First-principles data

| compound | space group | case | theory | result |
|---|---|---|---|---|
| TlCuZrS$_3$ | Cmcm, No. 63 | temperature: 900, bands: hse06, carriers: electrons, doping: 19 | AMSET without the carriers' screening of phonons (r2SCAN's bands fitted to HSE06's, with spin-orbit coupling) | Seebeck coefficient with 10¹⁹ electrons per cm³ at 900 K by AMSET -545 μV/K; peak power factor with electrons at 900 K by AMSET 11.2 μW/(cm K²); peak power factor with electrons at 900 K by AMSET along the best axis 31.9 μW/(cm K²); ratio of the best axis's peak power factor with electrons at 900 K by AMSET to the worst axis's at that doping 56.7; peak figure of merit with electrons at 900 K for an assumed lattice 0.68 |
| CuBe$_2$GaTe$_4$ | I$\bar{4}$, No. 82 | - | DFT-r2SCAN | bulk modulus 57 GPa |
| LTT La$_2$NiO$_4$ | - | - | r2SCAN+U | shear modulus 54 GPa; Young's modulus 143 GPa |
| NiPtRh$_2$O$_6$(0001) surface | R3, No. 146 | - | r2SCAN+U | surface energy 1.4 J/m2 |
| KNbMo$_2$Si$_6$N$_{12}$ | R32, No. 155 | - | DFT-r2SCAN | formation energy -1.2 eV/atom |
| 3R-copper aluminum oxide | - | temperature: 300, mass of: Cu, mass: 27.0 | Boltzmann equation in r2SCAN, with Cu's mass set to 27 | mean lattice thermal conductivity at 300 K by the Boltzmann equation in r2SCAN, with one element's mass changed 66.58 W/(m K); lattice thermal conductivity in its best direction at 300 K by the Boltzmann equation in r2SCAN, with one element's mass changed 81.81 W/(m K); lattice thermal conductivity in its worst direction at 300 K by the Boltzmann equation in r2SCAN, with one element's mass changed 58.96 W/(m K); ratio of the best direction's lattice thermal conductivity to the worst's at 300 K by the Boltzmann equation in r2SCAN, with one element's mass changed 1.39; mean lattice thermal conductivity with one isotope of each element at 300 K by the Boltzmann equation in r2SCAN, with one element's mass changed 67.13 W/(m K); mean width of the phonons, as a share of their frequency, at 300 K by the Boltzmann equation in r2SCAN, with one element's mass changed 1.44 % |
| ZrTaCN | P4/nmm, No. 129 | - | DFT-r2SCAN | magnetic moment 0.0 μB/atom |
| Cu2HgSiTe3S | Cm | - | r2SCAN's bands fitted to HSE06's (with spin-orbit coupling) | band gap of the bands used, in HSE06 with spin-orbit coupling 0.70 eV |